First-principles data

We ran vdW-DF-C09 on ZnSiN2 (space group R3m) and found that its volume is 10.6 Å³ per atom.
When Cd₃Se₄ (space group C2/m, monoclinic) is calculated with MACE-MPA-0 (machine-learned potential), the volume is 26.8 Å³ per atom.
We ran PBE+D3(BJ) on WSTe (space group P6̄m2, hexagonal) (+1.2% [112̄0] uniaxial strain) and found that its volume is 20.6 Å³ per atom.
When InGaN₂ (space group P4̄m2, tetragonal) is calculated with GGA-PBE, the volume is 13.8 Å³ per atom.